DFT results

Calculations on Pt (#229) with SevenNet-l3i5 (machine-learned potential) yield a structural energy difference ΔE relative to the fcc phase of 95.54 meV/atom.
With WC, we obtain for hcp Ni (P63/mmc) (remark: doubtful: it includes the strain energy of another functional's geometry) a structural energy difference ΔE relative to the fcc phase of 26.40 meV/atom.
Calculations on hcp Ir with DFT-LDA (remark: doubtful: it includes the strain energy of another functional's geometry) yield a structural energy difference ΔE relative to the fcc phase of 82.37 meV/atom.
Calculations on Al (#191) with PW91 (remark: doubtful: it includes the strain energy of another functional's geometry) yield a structural energy difference ΔE relative to the fcc phase of 111.9 meV/atom.
With GFN1-xTB (tight binding), we obtain for dhcp Pd (#194) (initialized in the P63/mmc phase) a structural energy difference ΔE relative to the fcc phase of 13.82 meV/atom.